Calculations on an O atom (bonded to 2 In, 1 Ga and 1 Zn; to 2 In and 1 Ga without the defect; 3.45 Å from the defect) at an O vacancy holding two H (charge 0; as two H on metals; the missing O was bonded to 2 In, 1 Ga and 1 Zn; nearest metals Zn at 1.7 Å, Ga at 2.0 Å, In at 2.8 Å, In at 2.8 Å and In at 3.2 Å) in amorphous multicomponent oxide with In, Ga and Zn cations in a mole ratio of 3:2:1 with HSE06 on r2SCAN geometries (remark: such values missed their lab check; a learned potential made the glass; includes a lasting rearrangement of the glass) yield a ¹⁷O QCC (C_Q) of 3.15 MHz.

Calculations on the gas-phase ligand exchange Ti(CH3)Cl3 + SiH2Cl2 → TiH(CH3)Cl2 + SiHCl3 with PW6B95-D3(BJ)//ωB97X-D3(BJ) (remark: not checked against measurements) yield a 298 K reaction enthalpy of 99.0 kJ mol⁻¹.

With DFT (PBEsol), we obtain for TaS3 (space group C2/m, no. 12) (r2SCAN structure, axes b < c < a) (remark: without dispersion, so weakly bound layers or chains may lie too far apart) an average carrier speed at the Fermi level of 5.43 ×10⁵ m/s.

Calculations on the reaction O-SiH2Me* + NH3 → O-SiHMe(NH2)* + H2 (co-reactant's ligand exchange; following O-H* + SiH3Me → O-SiH2Me* + H2; the grafted Si is bonded to one O of the surface) on α-cristobalite SiO2(101) with 4.9 single silanols per nm² (1.63 nm² cell) with rev-vdW-DF2//r2SCAN+rVV10 (remark: r2SCAN+rVV10 missed its lab check on barriers; a higher saddle may lie on the way) yield an intrinsic activation energy (adsorbed state to transition state) of 1.30 eV, a transition-state energy relative to the separated reactants of 0.56 eV and a reverse energy barrier from the product state before desorption of 1.53 eV.

With r2SCAN+rVV10//rev-vdW-DF2, we obtain for splitting of Pt(CH3)(CO)2* into co-products Pt(CH3)(CO)* and CO* on the (111) face of platinum (remark: this method puts whole depositions too far uphill; a ligand is bound by another atom than usual) a reaction energy E_rxn, non-interacting separate adsorbates of -0.32 eV.

With rev-vdW-DF2, we obtain for SiH3SiHSiH3 adsorbed on Ni/Si-terminated NiSi(111) precovered with 8.6 CO per nm² (1.16 nm² cell) (remark: this method missed its lab check on clean surfaces; the layer rearranges into a higher form than its reference, and a lower one may exist) a formation energy (reference species: SiH4(g), H2(g)) of 0.38 eV and a weakening of adsorption relative to the clean surface (positive if weaker) of 1.55 eV.

Calculations on the etch step *MoOCl + *Cl → MoOCl2(g) (the Mo is an adatom, and takes Cl from the terrace) on Mo(110) whose terrace holds 0.9 Cl atoms per nm² (1.12 nm² cell) with RPBE//r2SCAN+rVV10 (remark: not checked against measurements) yield an E_rxn to the adsorbed product (lowest-energy configuration found) of 0.50 eV.

With rev-vdW-DF2//r2SCAN+rVV10, we obtain for the reaction HCl(g) → HCl(surface, split or whole) on GaN(0001) surface precovered with 3/4 ML OH and 1/4 ML H2O atop Ga, with 3.8 HCl per nm² then adsorbed (1.05 nm² cell) (remark: not checked against measurements; a rebuilt layer, which a real surface needn't reach; the polar slab has an unscreened field; the starting surface has a lower form) a cumulative average reaction energy up to this coverage, starting from zero of -1.49 eV and an average ΔE of reaction over the coverage range from 1.9 per nm² to the present coverage of -1.31 eV.

Calculations on an O atom (neighbours Ga at 1.85 Å (which has 4 O), Ga at 1.92 Å (4 O), Zn at 1.96 Å (4 O); 2.76 Å from the defect) at an O vacancy (charge 0; the missing O was bonded to 2 Ga and 1 Zn; nearest metals Zn at 1.5 Å, Ga at 1.9 Å, Ga at 2.4 Å, Zn at 3.2 Å and Zn at 3.4 Å) in amorphous Ga-Zn oxide (Ga:Zn = 1:2) with r2SCAN meta-GGA (remark: such values missed their lab check; a learned potential made the glass; the sign means little, as η is near 1) yield a ¹⁷O QCC (C_Q) of 5.54 MHz and an EFG asymmetry parameter η of 1.

Calculations on one Kr atom in MgSiO3 with an amorphous structure (at one cell's bottleneck, in a ring of 4 Mg, 3 Si and 7 O atoms, centred 1.56 Å from the nearest atom of the undisturbed glass, closest contact Kr to O 2.58 Å) with r2SCAN on r2SCAN+rVV10 geometries (remark: not checked against measurements; a learned potential made the glass; bonds of the glass change; a lower path may be missing) yield an E_TS − E_gas for permeation (TS: highest point of the easiest path through the glass, gas: free-gas reference state) of 4.27 eV and a diffusion activation energy E_D (maximum along the most favourable pathway through the glass, measured from the most stable site) of 3.19 eV.

Calculations on a C atom (bonded to 2 H, C and Zn) of intact adsorbed ZnEt2 on bare monoclinic HfO2(001) (coverage 0.95 per nm²) with r2SCAN ΔSCF on r2SCAN+rVV10 geometries (remark: not checked against measurements; the surface is metastable, as it has a lower form) yield a core-level C 1s binding-energy shift relative to C bonded to 2 H, C and Zn in gaseous ZnEt2 of -0.31 eV, a ΔE_IS(C 1s) relative to C bonded to 2 H, C and Zn in ZnEt2 gas of 0.94 eV and a final-state (screening) part of the C 1s shift (relative to C bonded to 2 H, C and Zn in gaseous ZnEt2) of -1.25 eV.

Calculations on a surface Cu atom (bonded to 9 Cu, and to P of the adsorbate; 0.3 Å above the adsorbate-free surface's top heavy atom) beside intact adsorbed P(NMe2)3 on bare (111)-oriented copper surface (coverage 1.14 per nm²) with r2SCAN ΔSCF on r2SCAN+rVV10 geometries (remark: its lab check passed, but had no case like this) yield an E_B(Cu 2p3/2) (E_F = 0, calibrated to one experimental line) of 932.97 eV, a Cu 2p3/2 relative binding energy (substrate line set to zero) of 0.17 eV, a Cu 2p3/2 CLS in the initial-state approximation, relative to the substrate peak of 0.32 eV and a Cu 2p3/2 final-state shift vs. the substrate line of -0.15 eV.

With transition-state theory on r2SCAN+rVV10, we obtain for one H2 molecule in GeO2 with an amorphous structure (at one cell's bottleneck, in a ring of 11 Ge and 11 O atoms, centred 2.15 Å from the nearest atom of the undisturbed glass, closest contact H to O 2.08 Å) (remark: not checked against measurements; a learned potential made the glass; uncertain by an order of magnitude or more; a real film may be far more permeable) a base-10 logarithm of the gas permeability of that cell in mol/(m·s·Pa) at 25 °C in the dilute limit of -24.4, a base-10 logarithm of the gas permeability of that cell in mol/(m·s·Pa) at 200 °C in the dilute limit of -20.2 and a base-10 logarithm of the gas permeability of that cell in mol/(m·s·Pa) at 400 °C in the dilute limit of -18.1.

With harmonic transition-state theory on optB88-vdW//rev-vdW-DF2, we obtain for the reaction AlH(CH3)2I* + Cu* → Al(CH3)2I* + CuH* on Al/Cu-terminated θ-CuAl2(101) (remark: the same calculation in rev-vdW-DF2 missed its lab check on barriers; an adsorbate has partly split; further bonds break past the saddle) a log10 of the reverse rate constant in s⁻¹ at 300 °C, per site at unit coverages of 11.3.

With r2SCAN+rVV10 with HSE06 band edges, we obtain for an interstitial C atom in Bi3SbTe6 (space group R-3m, no. 166) (an ordered alloy) (remark: a lower state may be missing; such peaks were too low in GaN; this method missed its lab check on levels) a luminescence band maximum for radiative capture of a hole by the defect with charge -1 of 0.29 eV.

With rev-vdW-DF2, we obtain for the reaction Al(CH3CH(CH2)CH3)F* → Al(CH3CH(CH2)CH3)* + F* on Al-terminated D023-ZrAl3(110) an Al-F bond length in the transition state (breaking bond) of 3.42 Å, a magnitude of the TS imaginary frequency with the slab atoms held fixed of 76 cm⁻¹, a net Bader charge of the adsorbate at the transition state of -0.98 e and a ZPE difference between transition state and initial state of -0.02 eV.